{"formula": "GeSe₂", "sg": "Fdd2, No. 43", "xc": "Meep, on r²SCAN with the gap of HSE06", "efficiency of a flat lens's zone at 633 nm [%]": 73.1}